Computed values

[r²SCAN+rVV10] amorphous HfO2 surface with an OH density of 6.7 nm⁻², diethylzinc adsorbed on a full inhibitor layer of aniline (bound by aniline + OH* → C6H6N* + H2O; 4.2 per nm²), 1.19 nm² surface unit cell (remark: one patch of a glass that a learned potential made): d(Zn_mol···C_inh), shortest = 3.04 Å, z-position of the precursor Zn relative to the top heavy atom of the undisturbed layer = 0.0 Å, Q_Bader(adsorbate) = -0.03 e
[r²SCAN+rVV10] TiN(100) (clean surface), reaction C8H10N* + H2 → PhNMe2 + H* at a full inhibitor layer of N,N-dimethylaniline (bound by PhNMe2 → C8H10N* + ½ H2; 2.2 per nm²), 1.78 nm² surface unit cell: q_Bader of the reacting N atom at the transition state = -1.07 e, q_Bader of the reacting C atom at the transition state = -0.32 e
[transition-state theory on rev-vdW-DF2//r²SCAN+rVV10] dehydrated surface of amorphous SiO2 bearing strained, exposed Si centers and 1.4 free OH groups per square nanometer, reaction O-[C3H9Si]* + HfCl4 → O-HfCl3* + [C3H9Si]Cl at a full inhibitor layer of (dimethylamino)trimethylsilane (bound by SiMe3(NMe2) → SiC3H9* + C2H6N*; 0.7 per nm²), lateral cell area 1.45 nm², under 10 Pa of gas (remark: not checked against measurements; one patch of a glass that a learned potential made; the slab has a lower form; with estimated vibrations): log10[k(250 °C)/s⁻¹] for the adsorbed precursor state reacting = -7.7
[rev-vdW-DF2//r²SCAN+rVV10] bare Ru(0001) slab, tris(acetylacetonato)ruthenium adsorbed on a full inhibitor layer of aniline (bound by aniline → C6H6N* + ½ H2; 1.9 per nm²), less one molecule per cell,, 1.57 nm² surface unit cell (remark: not checked against measurements): molecular ΔE_ads (negative for binding) = -2.55 eV